| Formula | Symmetry | Theory | Result |
|---|---|---|---|
| MgCrF5 | P212121 | r2SCAN+U | Bader volume averaged over Mg sites 4.6 Å^3; Bader volume averaged over Cr sites 7.5 Å^3; Bader volume averaged over F sites 13.5 Å^3 |
| Ca7N6Si | Pbcn | r2SCAN | average QTAIM charge of Ca 1.40 e; average QTAIM charge of Si 3.06 e; average QTAIM charge of N -2.15 e |